Calculated properties

tetragonal Fe₄N₃(001) (space group I4/mmm, tetragonal)
functional: DFT-r2SCAN
surface formation energy: 1.11 J/m2